Simulation summary

The reaction C5H7O2* + H2O → Hacac + OH* at a full inhibitor layer of acetylacetone (enol) (bound by Hacac + OH* → C5H7O2* + H2O; 3.6 per nm²) on amorphous Al2O3 with 7.2 OH per nm² (1.11 nm² cell) was studied in optB88-vdW//r²SCAN+rVV10 (remark: r2SCAN+rVV10 missed its lab check on layers' densities and losses; one patch of a glass that a learned potential made; the gaseous product is hardly bound there; the slab has a lower form), where its energy of the adsorbed products relative to the separated reactants equals 0.34 eV. Within r²SCAN+rVV10, RuO4 adsorbed on a full inhibitor layer of 2,2,6,6-tetramethyl-3,5-heptanedione (enol) (bound by Hthd → C11H19O2* + ½ H2; 1.7 per nm²) on bare (100) face of TiN (cell footprint 1.78 nm²) (remark: not checked against measurements; its electronic state is in doubt) is found to have a non-dissociative adsorption energy (negative if bound) of -6.86 eV. (ethylcyclopentadienyl)(pyrrolyl)ruthenium adsorbed on a full inhibitor layer of (dimethylamino)trimethylsilane (bound by SiMe3(NMe2) + H* → SiC3H9* + C2H7N; 2.8 per nm²) on a-SiO2 with an OH site density of 4.1 sites/nm² (cell footprint 1.45 nm²) was studied in optB88-vdW//r²SCAN+rVV10 (remark: not checked against measurements; one patch of a glass that a learned potential made; the slab has a lower form), where its non-dissociative adsorption energy (negative if bound) equals -0.85 eV. Within optB88-vdW//r²SCAN+rVV10, bis(ethylcyclopentadienyl)ruthenium adsorbed on a full inhibitor layer of butyltrihydroxysilane (bound by Si(nBu)(OH)3 → SiC4H11O3* + ½ H2; 5.1 per nm²), less one molecule per cell, on bare Ru(0001) (1.57 nm² cell) (remark: not checked against measurements; the reference layer relaxed to a lower form) is found to have a non-dissociative adsorption energy (negative if bound) of -0.79 eV. The reaction Ru(EtCp)2 → C14H17Ru* + H* (by C-H scission; Ru(EtCp)2 = bis(ethylcyclopentadienyl)ruthenium) on bare Cu(100) (1.01 nm² cell) was studied in r²SCAN+rVV10, where its dTS(C–H) of the bond cleaved in the reaction equals 1.62 Å, its lower bound for the imaginary normal-mode frequency of the first-order saddle point equals 750 cm⁻¹ and its zero-point energy of the transition state less that of the separated reactants equals -0.25 eV. The reaction C2H6Si* → CH3* + CH3Si* at a full inhibitor layer of dichlorodimethylsilane (bound by SiMe2Cl2 → SiC2H6* + 2 Cl*; 2.0 per nm²) on clean W(110) surface (cell footprint 1.48 nm²) was studied in r²SCAN+rVV10 (remark: this method missed its lab check on layers' densities and losses; other bonds change too), where its activation energy Ea equals 0.43 eV. The reaction N-H* + Cu(hfac)2 → N-Cu(hfac)* + Hhfac (Cu(hfac)2 = bis(hexafluoroacetylacetonato)copper) on amorphous Si3N4 with 4.3 NH2 and 4.3 NH per nm² (2.33 nm² cell, gas at 10 Pa) was studied in transition-state theory on HSE06-D3(BJ)//r²SCAN+rVV10 (remark: r2SCAN+rVV10 missed its lab check on sticking probabilities; a lower, reacted state exists; an unconfirmed saddle; its edge-sharing tetrahedra may be unusually reactive; one patch of a glass that a learned potential made; the saddle may be that of another motion; the slab has a lower form; with estimated vibrations), where its Arrhenius parameter Ea for the rate constant from the adsorbed state at 250 °C equals 1.51 eV, its log k (base 10, k in s⁻¹) for the surface reaction from the adsorbed state at 250 °C equals -1.8, its log10(k_rev/s⁻¹) at 250 °C equals 9.4 and its log10 of the probability of reaction per gas-surface collision at 250 °C equals -6.2. Within rev-vdW-DF2//r²SCAN+rVV10, the reaction O-H* + Mo(cht)(CO)3 → O-Mo(CO)3(cht·H)* (Mo(cht)(CO)3 = tricarbonyl(cycloheptatriene)molybdenum) on a-HfO2 with an OH site density of 6.7 sites/nm² (cell footprint 1.19 nm²) (remark: r2SCAN+rVV10 missed its lab check on barriers; a higher saddle may lie on the way; a lower path may exist; one patch of a glass that a learned potential made) is found to have an activation barrier relative to the adsorbed state of 1.67 eV and a transition-state energy relative to the separated reactants of 0.68 eV.